First-principles data

Ga2CuZr (P4/mmm), at 1.5 GPa / PBEsol / average DOS within approximately ±0.2 eV of the Fermi level 0.349 states/eV per atom / avg. Fermi velocity vF 6.004 10⁵ m/s
NiRh3Ca2 (R-3m), uniaxially strained by +1% along [1-100] / r²SCAN / average DOS within approximately ±0.2 eV of the Fermi level 0.817 states/eV per atom / strain energy Es 0.732 meV per atom / applied uniaxial stress (σ > 0 for tension) 1.443 GPa
Nb2W5 (R-3m), -0.5% biaxial strain in the (0001) plane / LDA / average DOS within approximately ±0.2 eV of the Fermi level 0.413 states/eV per atom
Hg3SnSeTe3 (P4/mmm), on the lattice of Pb3SnSeTe3 / HSE06 / average DOS within approximately ±0.2 eV of the Fermi level 0.384 states/eV per atom
NiAs-type cobalt monoantimonide / r²SCAN+rVV10 / average DOS within approximately ±0.2 eV of the Fermi level 0.587 states/eV per atom / avg. Fermi velocity vF 5.427 10⁵ m/s
CaAg2Sn (Fm-3m) / r²SCAN / average DOS within approximately ±0.2 eV of the Fermi level 0.208 states/eV per atom / directionally averaged bare plasma frequency 4.828 eV / mean ρ0 × λ over crystal directions 20.63 10⁻¹⁶ Ω m²
AlIn2Hf (I-4m2) / r²SCAN-L / average DOS within approximately ±0.2 eV of the Fermi level 0.336 states/eV per atom / avg. Fermi velocity vF 6.697 10⁵ m/s
MnScAsO (P4/nmm), under biaxial strain of +0.5% in the (001) plane / r²SCAN / average DOS within approximately ±0.2 eV of the Fermi level 0.438 states/eV per atom / spin polarization near EF 11.23 % / maximum atom-resolved spin moment 3.676 Bohr magnetons / strain energy Es 0.416 meV per atom / direction-averaged in-plane stress σip (positive for tension) 0.812 GPa
ordered InAs0.25P0.75 (Pm-3m), uniaxially strained by +2% along [110] / r²SCAN+D3(BJ) / average DOS within approximately ±0.2 eV of the Fermi level 0.556 states/eV per atom
CdPd2Ti (P4/mmm) / PBEsol / average DOS within approximately ±0.2 eV of the Fermi level 0.863 states/eV per atom / avg. Fermi velocity vF 3.114 10⁵ m/s / directionally averaged bare plasma frequency 4.657 eV / Drude ħω_p (ab-plane component) 4.693 eV / c-axis unscreened plasma energy 4.586 eV / mean ρ0 × λ over crystal directions 9.914 10⁻¹⁶ Ω m²
D019 GaFe3 (P6_3/mmc), under biaxial strain of +1.6% in the (10-10) plane, other dimensions fixed / MS-B86bl / average DOS within approximately ±0.2 eV of the Fermi level 0.586 states/eV per atom / spin polarization near EF -41.06 % / maximum atom-resolved spin moment 2.447 Bohr magnetons / strain energy Es 6.458 meV per atom / direction-averaged in-plane stress σip (positive for tension) 4.757 GPa; vs experiment: unstrained GaFe3 (Fm-3m): ordered moment 1.5 μB (for Fe, 298 K, site A)
Y2SiS (R-3m) / r²SCAN / average DOS within approximately ±0.2 eV of the Fermi level 0.232 states/eV per atom / avg. Fermi velocity vF 4.727 10⁵ m/s
Pt6Ge2S (P-62m) / MS2 / average DOS within approximately ±0.2 eV of the Fermi level 0.321 states/eV per atom
InPd6Zr (P4/mmm) / r²SCAN+SOC / average DOS within approximately ±0.2 eV of the Fermi level 0.289 states/eV per atom
SnGe2C2 (Imm2) / PBEsol / average DOS within approximately ±0.2 eV of the Fermi level 0.295 states/eV per atom
W3Ru (Pm-3n), on the lattice of Ta3Ru / rMS-RPBEl / average DOS within approximately ±0.2 eV of the Fermi level 1.148 states/eV per atom